DFT results

When the reaction Hf(NMe2)4 → C8H23HfN4* + H* (by C-H scission; Hf(NMe2)4 = tetrakis(dimethylamido)hafnium) at a full inhibitor layer of benzenethiol (bound by PhSH → C6H5* + S* + ½ H2; 1.9 per nm²) on Ru (0001), bare (in-plane cell area 1.57 nm², pressure of the gas 10 Pa) is calculated with transition-state theory on r2SCAN+rVV10 (remark: not checked against measurements; assumes that the H is carried off; the inhibitors move aside, over an unknown barrier; with estimated vibrations), the log10 of the net turnover frequency in s⁻¹ at 150 °C, neglecting competing reactions is -9.4, the log10 of the net turnover frequency in s⁻¹ at 250 °C, neglecting competing reactions is -8.9 and the log10 of the net turnover frequency in s⁻¹ at 350 °C, neglecting competing reactions is -8.5.